DFT results

Formula; Space group; Functional; Remark; Result
ordered Ba0.5Ca1.5Zn; P4mm, no. 99; DFT (r2SCAN); metallic, and in good metals electrons carry most of the heat; "bulk over shear modulus 1.59; longitudinal sound speed 3.59 km/s; transverse sound speed 2.10 km/s; mean sound speed 2.33 km/s; Debye temperature 216 K; minimum lattice thermal conductivity 0.42 W/(m K)"
intermetallic BaAu4Sn4; C2/m, no. 12; DFT (r2SCAN); -; states at Fermi level with spin-orbit coupling 0.45 per eV per atom